Computed values

Task: estimate the VASP (PBEsol) result for diamond (C) doped with boron to 10^20.7 cm⁻³ at a growth temperature of 1700 °C.
Answer: log₁₀(p/cm⁻³) 20.70, log₁₀ of the solute saturation concentration in cm⁻³ 20.32 and supersaturation Δμ 0.320 eV

Task: estimate the r²SCAN result for NdNiSb (P6₃/mmc).
Answer: volume per atom 22.7 Å3/atom